Computed values

An O atom (neighbours Ga at 1.88 Å (which has 5 O), Ga at 1.91 Å (6 O), Ga at 1.93 Å (4 O), Ga at 2.32 Å (5 O); 2.46 Å from the defect) at interstitial H (charge -1; as H on metal; nearest metals Ga at 1.6 Å, Ga at 2.8 Å, Ga at 2.9 Å, Ga at 3.0 Å and Ga at 3.2 Å) in amorphous-phase Ga2O3 was studied in r2SCAN (remark: such values missed their lab check; a learned potential made the glass; usually not the lowest form at this charge), where its nuclear quadrupole coupling constant C_Q of ¹⁷O equals 2.13 MHz and its EFG asymmetry parameter η equals 0.80.
An O atom (bonded to 2 Ga and 1 Zn at 1.83 to 2.06 Å) in a-InGaZnO (In:Ga:Zn = 3:2:1) (pristine structure from quench run 7) was studied in r2SCAN with semicore states (remark: such values missed their lab check; a learned potential made the glass; the sign means little, as η is near 1), where its nuclear quadrupole coupling constant C_Q of ¹⁷O equals 3.38 MHz.
Within HSE06 on r2SCAN geometries, an O atom (bonded to 1 In and 2 Ga; 2.95 Å from the defect) at an O vacancy with one H 2.9 Å away (charge -1; as H on metal; the missing O was bonded to 2 Ga and 1 Zn; the metals nearest to the vacant site are In at 2.1 Å, In at 2.1 Å, Zn at 2.2 Å, Zn at 3.3 Å and Ga at 3.4 Å) in amorphous In-Ga-Zn oxide (In:Ga:Zn = 2:1:2) (remark: such values missed their lab check; a learned potential made the glass; it may ionize in a larger cell; metals trap two of the electrons, and in HSE06 such forms are almost never as stable as charge +1; includes a lasting rearrangement of the glass) is found to have a nuclear quadrupole coupling constant C_Q of ¹⁷O of 4.95 MHz.
Within LAK on r2SCAN geometries, an O atom (bonded to 1 In and 3 Ga at 1.89 to 2.45 Å) in a-In-Ga-O (cation ratio In:Ga = 1:2) (pristine structure from quench run 7) (remark: such values missed their lab check; a learned potential made the glass) is found to have a nuclear quadrupole coupling constant C_Q of ¹⁷O of 3.10 MHz.
An O atom (bonded to 1 In and 2 Ga; 2.58 Å from the defect) at interstitial H (charge -1; as H on metal; nearest metals Ga at 1.7 Å, Ga at 2.0 Å, In at 3.1 Å, In at 3.1 Å and In at 3.3 Å) in amorphous In-Ga oxide (In:Ga = 1:1) was studied in LAK on r2SCAN geometries (remark: such values missed their lab check; a learned potential made the glass; usually not the lowest form at this charge), where its nuclear quadrupole coupling constant C_Q of ¹⁷O equals 4.92 MHz.
Within r2SCAN with semicore states, an O atom (bonded to 2 Ga and 1 Zn at 1.81 to 2.02 Å) in a-Ga-Zn-O (cation ratio Ga:Zn = 5:1) (pristine structure from quench run 5) (remark: such values missed their lab check; a learned potential made the glass) is found to have a nuclear quadrupole coupling constant C_Q of ¹⁷O of 5.31 MHz.
An O atom (bonded to 2 Ga; 3.01 Å from the defect) at interstitial H (charge -1; as H on metal; nearest metals Ga at 1.9 Å, In at 1.9 Å, Ga at 3.0 Å, Ga at 3.2 Å and Ga at 3.5 Å) in amorphous In-Ga oxide (In:Ga = 1:5) was studied in HSE06 on r2SCAN geometries (remark: such values missed their lab check; a learned potential made the glass; usually not the lowest form at this charge), where its nuclear quadrupole coupling constant C_Q of ¹⁷O equals 5.22 MHz.
Within r2SCAN with semicore states, an O atom (bonded to 3 In at 2.05 to 2.09 Å) in amorphous In-Ga-Zn oxide (In:Ga:Zn = 3:1:1) (defect-free, quenched sample 5) (remark: such values missed their lab check; a learned potential made the glass) is found to have a nuclear quadrupole coupling constant C_Q of ¹⁷O of 4.86 MHz.
An O atom (bonded to 2 In, 1 Ga and 1 Zn at 1.83 to 2.28 Å) in amorphous In-Ga-Zn oxide (In:Ga:Zn = 1:4:1) (defect-free, quenched sample 7) was studied in LAK on r2SCAN geometries (remark: such values missed their lab check; a learned potential made the glass), where its nuclear quadrupole coupling constant C_Q of ¹⁷O equals -3.12 MHz.
An O atom (bonded to 3 In and 1 Zn; 3.52 Å from the defect) at an O vacancy (charge +2; the missing O was bonded to 1 In, 1 Ga and 1 Zn; nearest metals Zn at 2.3 Å, In at 2.4 Å, Ga at 2.6 Å, In at 3.0 Å and In at 3.2 Å) in a-InGaZnO (In:Ga:Zn = 2:3:1) was studied in HSE06 on r2SCAN geometries (remark: such values missed their lab check; a learned potential made the glass; includes a lasting rearrangement of the glass; the sign means little, as η is near 1), where its nuclear quadrupole coupling constant C_Q of ¹⁷O equals 1.74 MHz.
Within LAK on r2SCAN geometries, an O atom (bonded to 3 In; 2.56 Å from the defect) at an O vacancy holding two H (charge +2; as one H on metal and a hydroxyl; the missing O was bonded to 4 In; nearest metals In at 1.9 Å, In at 2.0 Å, In at 2.4 Å, In at 2.6 Å and In at 3.3 Å) in a-In-Zn-O (cation ratio In:Zn = 2:1) (remark: such values missed their lab check; a learned potential made the glass; includes a lasting rearrangement of the glass) is found to have a nuclear quadrupole coupling constant C_Q of ¹⁷O of 4.07 MHz.
An O atom (bonded to 1 In, 1 Ga and 1 Zn; 2.77 Å from the defect) at an O vacancy with one H 3.2 Å away (charge -1; as H on metal; the missing O was bonded to 3 In and 1 Ga; the metals nearest to the vacant site are Zn at 1.4 Å, In at 1.8 Å, In at 2.3 Å, Ga at 3.0 Å and Ga at 3.5 Å) in low-density amorphous InGaZnO4 (5.53 g/cm³) was studied in HSE06 on r2SCAN geometries (remark: such values missed their lab check; a learned potential made the glass; metals trap two of the electrons, and in HSE06 such forms are almost never as stable as charge +1; includes a lasting rearrangement of the glass; the sign means little, as η is near 1), where its nuclear quadrupole coupling constant C_Q of ¹⁷O equals -5.34 MHz.
Within LAK on r2SCAN geometries, an O atom (bonded to 3 In and 1 Ga; 3.95 Å from the defect) at an O vacancy holding two H (charge 0; as two H on metals; the missing O was bonded to 4 In; nearest metals In at 2.2 Å, In at 2.2 Å, In at 2.3 Å, In at 2.4 Å and Ga at 3.7 Å) in amorphous In-Ga oxide (In:Ga = 2:1) (remark: such values missed their lab check; a learned potential made the glass) is found to have a nuclear quadrupole coupling constant C_Q of ¹⁷O of -2.07 MHz.
Within HSE06 on r2SCAN geometries, an O atom (bonded to 3 Ga; to 4 Ga without the defect; 2.71 Å from the defect) at an O vacancy holding two H (charge 0; as two H on metals; the missing O was bonded to 2 Ga and 1 Zn; nearest metals Ga at 2.0 Å, Zn at 2.0 Å, Ga at 2.3 Å, Ga at 3.2 Å and Ga at 3.2 Å) in amorphous Ga-Zn oxide (Ga:Zn = 2:1) (remark: such values missed their lab check; a learned potential made the glass) is found to have a nuclear quadrupole coupling constant C_Q of ¹⁷O of 4.17 MHz.
Within LAK on r2SCAN geometries, an O atom (bonded to 3 Ga at 1.83 to 1.88 Å) in a-Ga-Zn-O (cation ratio Ga:Zn = 1:2) (pristine structure from quench run 3) (remark: such values missed their lab check; a learned potential made the glass) is found to have a nuclear quadrupole coupling constant C_Q of ¹⁷O of 4.87 MHz.
Within LAK on r2SCAN geometries, an O atom (bonded to 1 Ga and 3 Zn; 3.46 Å from the defect) at an O vacancy with one H 2.2 Å away (charge -1; as H on metal; the missing O was bonded to 1 Ga and 3 Zn; the metals nearest to the vacant site are Zn at 1.5 Å, Zn at 1.9 Å, Zn at 2.1 Å, Ga at 2.3 Å and Ga at 3.4 Å) in a-Ga-Zn-O (cation ratio Ga:Zn = 1:1) (remark: such values missed their lab check; a learned potential made the glass; the structure isn't a minimum in HSE06; metals trap two of the electrons; the sign means little, as η is near 1) is found to have a nuclear quadrupole coupling constant C_Q of ¹⁷O of -3.56 MHz.